Calculated properties

When rhombohedral Sr₂CaCd₂As₂Se₂ [R3̄m, #166] is calculated with a fit to the RPA's screening (on r2SCAN's bands), the reciprocal screening length is 1.21 Å⁻¹.